At the DFT (LDA) level, Cu₆PtZn (P4/mmm, no. 123) shows a density of states within about 0.4 eV of the Fermi level of 0.277 states/eV per atom. According to DFT (r2SCAN), neutral antisite aluminum on the zinc sublattice (Al_Zn) in Ag₃AlZn₃ (P6₃/m, no. 176) (supercell of 28 atoms) has a density of states within about 0.4 eV of the Fermi level of 0.237 states/eV per atom. According to optB86b-vdW, C₆NNb₂Ti₅ (P1, no. 1) has a density of states within about 0.4 eV of the Fermi level of 0.295 states/eV per atom. According to HISS, a neutral Y-on-Sc antisite in YSc2GaN (P4/mmm) (30-atom cell) has a density of states within about 0.4 eV of the Fermi level of 0.392 states/eV per atom. At the DFT (PBEsol) level, a neutral missing indium atom (V_In) (3-fold site) in In₃La₃Rh₂ (P-1, no. 2) (supercell of 32 atoms) shows a density of states within about 0.4 eV of the Fermi level of 0.605 states/eV per atom. According to DFT (PBEsol), a copper-on-palladium substitution (Cu_Pd) in AlAuPd₂ (P4/mmm, no. 123) (1 in every 16 substituted) has a density of states within about 0.4 eV of the Fermi level of 0.325 states/eV per atom. At the hybrid DFT (HSE06) level, Zn substituting for Pt (site 2 of 2) in D024 TiPt3 (P63/mmc) (1 in 24) shows a density of states within about 0.4 eV of the Fermi level of 0.315 states/eV per atom. At the DFT (PBEsol) level, a carbon-on-nitrogen substitution (C_N) (next to 4 Hf and 2 Zr) in Hf₂N₅NbZr₂ (I4mm, no. 107) (1 in every 25 substituted) shows a density of states within about 0.4 eV of the Fermi level of 0.310 states/eV per atom. According to hybrid DFT (HSE06), a ruthenium-on-rhodium substitution (Ru_Rh) (next to 6 Al and 3 U) in AlRhU (P-62m, no. 189) (x_Ru = 16.7%) has a density of states within about 0.4 eV of the Fermi level of 0.547 states/eV per atom, a spin polarisation near the Fermi level of 8.84 %, a net spin moment of the cell of 13.65 μB and a largest spin moment on one atom of 1.985 μB. At the DFT (r2SCAN) level, neutral antisite cobalt on the nickel sublattice (Co_Ni) in Co₄Ir₂NiRh (P4/mmm, no. 123) (supercell of 32 atoms) shows a density of states within about 0.4 eV of the Fermi level of 0.930 states/eV per atom, a spin polarisation near the Fermi level of -48.55 %, a net spin moment of the cell of 47.64 μB and a largest spin moment on one atom of 2.162 μB. At the DFT (r2SCAN) level, a zinc-on-nickel substitution (Zn_Ni) in B2 MnNi (1 in every 16 substituted) shows a density of states within about 0.4 eV of the Fermi level of 0.459 states/eV per atom, a spin polarisation near the Fermi level of -33.19 %, a net spin moment of the cell of 75.36 μB and a largest spin moment on one atom of 3.862 μB. According to r²SCAN+SOC, a neutral Si-on-Ir antisite in ThIrSi3 (I4mm) (25-atom cell) has a density of states within about 0.4 eV of the Fermi level of 0.406 states/eV per atom. According to DFT (r2SCAN), a lutetium-on-tantalum substitution (Lu_Ta) in α-tantalum hemicarbide (1 in every 18 substituted) has a density of states within about 0.4 eV of the Fermi level of 0.329 states/eV per atom. At the r²SCAN+rVV10 level, a neutral In-on-Se antisite (next to 2 Cr and 2 In) in CrIn2Se4 (Imma) (28-atom cell) shows a density of states within about 0.4 eV of the Fermi level of 0.270 states/eV per atom, a spin polarisation near the Fermi level of 23.80 %, a net spin moment of the cell of 14.65 μB and a largest spin moment on one atom of 3.520 μB. At the r²SCAN+SOC level, Cd substituting for Zn in La6CoZn2 (P-62m) (1 in 6) shows a density of states within about 0.4 eV of the Fermi level of 1.119 states/eV per atom. According to hybrid DFT (HSE06), Ca₅GaGe₂ (I4/mcm, no. 140) has a density of states within about 0.4 eV of the Fermi level of 0.489 states/eV per atom. According to r²SCAN+SOC, Ag₂CuMg₄ (R-3m, no. 166) has a density of states within about 0.4 eV of the Fermi level of 0.311 states/eV per atom. According to vdW-DF, a neutral missing palladium atom (V_Pd) (6-fold site) in CaNi₂Pd (R-3m, no. 166) (supercell of 36 atoms) has a density of states within about 0.4 eV of the Fermi level of 0.983 states/eV per atom, a spin polarisation near the Fermi level of -31.65 %, a net spin moment of the cell of 6.54 μB and a largest spin moment on one atom of 0.374 μB. At the AM05 level, a ruthenium-on-platinum substitution (Ru_Pt) in B20 AlPt (P2₁3, no. 198) (1 in every 16 substituted) shows a density of states within about 0.4 eV of the Fermi level of 0.331 states/eV per atom. According to hybrid DFT (HSE06), Sn substituting for Al (next to 8 Al, 2 Cu and 2 Ti) in TiAgCuAl9 (P4mm) (1 in 36) has a density of states within about 0.4 eV of the Fermi level of 0.303 states/eV per atom. At the PBEsol+SOC level, LaRh₂Si₂ (Fmmm, no. 69) shows a density of states within about 0.4 eV of the Fermi level of 0.526 states/eV per atom. According to DFT (PBEsol), a silicon-on-gallium substitution (Si_Ga) (next to 2 Ga, 3 Hf and 4 Zr) in Ga₂HfZr (Cc, no. 9) (1 in every 16 substituted) has a density of states within about 0.4 eV of the Fermi level of 0.561 states/eV per atom. According to TPSS, a lanthanum-on-strontium substitution (La_Sr) in Ag₄PdSr (F-43m, no. 216) (1 in every 4 substituted) (remark: doubtful: the average over energy may be far from the value at the Fermi level itself, and can even change the other way) has a density of states within about 0.4 eV of the Fermi level of 0.348 states/eV per atom. According to DFT (PBEsol), a lead-on-germanium substitution (Pb_Ge) (next to 1 Ge and 4 Rh) in Ge₄IrRh₃Y₂ (C222, no. 21) (1 in every 12 substituted) has a density of states within about 0.4 eV of the Fermi level of 0.458 states/eV per atom.